Simulation summary

Al2Ga3NP4 in C2 by HSE06 hybrid DFT => energy of mixing ΔE_mix (reference states: Al5NP4 and Ga5NP4, both in space group I-4) -14.54 meV atom⁻¹
Al3Ga2NP4 in P1 by r2SCAN meta-GGA => energy of mixing ΔE_mix (reference states: Al5NP4 and Ga5NP4, both in space group I-4) -22.31 meV atom⁻¹